| Compound | System | Method | Remark | Result |
|---|---|---|---|---|
| amorphous HfO2 with 6.7 OH per nm² | hexafluoroacetylacetone (enol) adsorbed, 1.19 nm² cell, gas at 10 Pa | transition-state theory on rev-vdW-DF2//r2SCAN+rVV10 | not checked against measurements; one patch of a glass that a learned potential made | log10(θ) at adsorption-desorption equilibrium for the intact molecule, 250 °C, reactions ignored -6.4 |
| bare Mo(110) | benzoic acid adsorbed, 1.12 nm² cell, gas at 10 Pa | transition-state theory on r2SCAN+rVV10 | - | log10(θ) at adsorption-desorption equilibrium for the intact molecule, 250 °C, reactions ignored 0.0 |
| amorphous Si$_{3}$N$_{4}$ with surface densities of 4.3 NH$_{2}$ and 4.3 NH per nm² | trimethoxy(propyl)silane adsorbed, 1.16 nm² cell, gas at 10 Pa | transition-state theory on optB88-vdW//r2SCAN+rVV10 | not checked against measurements; one patch of a glass that a learned potential made; the slab has a lower form | log10(θ) at adsorption-desorption equilibrium for the intact molecule, 250 °C, reactions ignored -5.8 |
| a-Al$_{2}$O$_{3}$ (7.2 OH/nm²) | Mo(CO)6 adsorbed on a full inhibitor layer of (dimethylamino)dimethyl(octyl)silane (bound by SiMe2(nOct)(NMe2) + H* → SiC10H23* + C2H7N; 2.7 per nm²), 1.11 nm² cell, gas at 10 Pa | transition-state theory on rev-vdW-DF2//r2SCAN+rVV10 | not checked against measurements; one patch of a glass that a learned potential made; the slab has a lower form; with estimated vibrations | log10(θ) at adsorption-desorption equilibrium for the intact molecule, 250 °C, reactions ignored -6.5 |
| bare (110) face of tungsten | Mo(CO)6 adsorbed on a full inhibitor layer of butyltrihydroxysilane (bound by Si(nBu)(OH)3 → SiC4H11O3* + ½ H2; 5.4 per nm²), 1.48 nm² cell, gas at 10 Pa | transition-state theory on rev-vdW-DF2//r2SCAN+rVV10 | not checked against measurements; with estimated vibrations | log10(θ) at adsorption-desorption equilibrium for the intact molecule, 250 °C, reactions ignored -10.0 |
| bare (0001) face of ruthenium | HfCl4 adsorbed on a full inhibitor layer of benzaldehyde (bound by benzaldehyde → C7H5O* + ½ H2; 2.5 per nm²), less one molecule per cell,, 1.57 nm² cell, gas at 10 Pa | transition-state theory on r2SCAN+rVV10 | not checked against measurements; with estimated vibrations | log10(θ) at adsorption-desorption equilibrium for the intact molecule, 250 °C, reactions ignored 0.0 |
| a-SiO$_{2}$ (4.1 OH/nm²) | MoCl5 adsorbed on a full inhibitor layer of (3-aminopropyl)triethoxysilane (bound by APTES + H* → SiC7H18NO2* + C2H6O; 1.4 per nm²), less one molecule per cell,, 1.45 nm² cell, gas at 10 Pa | transition-state theory on HSE06-D3(BJ)//r2SCAN+rVV10 | not checked against measurements; one patch of a glass that a learned potential made; the slab has a lower form; with estimated vibrations | log10(θ) at adsorption-desorption equilibrium for the intact molecule, 400 °C, reactions ignored -2.6 |
| amorphous WO$_{3}$, OH coverage 4.1 nm⁻² (native WOx model) | tricarbonyl(trimethylenemethane)ruthenium adsorbed on a full inhibitor layer of butylphosphonic acid (bound by BuPO3H2 + OH* → PC4H10O3* + H2O; 1.4 per nm²), 1.46 nm² cell, gas at 10 Pa | transition-state theory on rev-vdW-DF2//r2SCAN+rVV10 | not checked against measurements; one patch of a glass that a learned potential made; with estimated vibrations | log10(θ) at adsorption-desorption equilibrium for the intact molecule, 250 °C, reactions ignored -8.4 |
| bare Cu(111) | HfI4 adsorbed on a full inhibitor layer of pyridine (bound by pyridine → C5H4N* + ½ H2; 4.7 per nm²), 1.48 nm² cell, gas at 10 Pa | transition-state theory on rev-vdW-DF2//r2SCAN+rVV10 | not checked against measurements; with estimated vibrations | log10(θ) at adsorption-desorption equilibrium for the intact molecule, 250 °C, reactions ignored -9.4 |
| clean (100) surface of TiN | bis(ethylcyclopentadienyl)ruthenium adsorbed on a full inhibitor layer of butylphosphonic acid (bound by BuPO3H2 → PC4H10O3* + ½ H2; 5.6 per nm²), less one molecule per cell,, 1.78 nm² cell, gas at 10 Pa | transition-state theory on r2SCAN+rVV10 | not checked against measurements; with estimated vibrations | log10(θ) at adsorption-desorption equilibrium for the intact molecule, 250 °C, reactions ignored -9.1 |